Calculations on the reaction Ru(Me-amd)* + O* → Ru(CH3NC(CH3)NCH2)* + OH* on Ru(10-15) (Me-amd: N,N'-dimethylacetamidinate) with RPBE//rev-vdW-DF2 (remark: this method puts whole depositions too far uphill) yield a reaction energy (each species adsorbed separately) of -0.07 eV.

Calculations on the dissociation of adsorbed Al(CH3)Br2 into adsorbed Al(CH3)Br and Br on Mo(111) with rev-vdW-DF2 (remark: this method puts whole depositions too far uphill) yield a reaction energy (each species adsorbed separately) of -0.33 eV.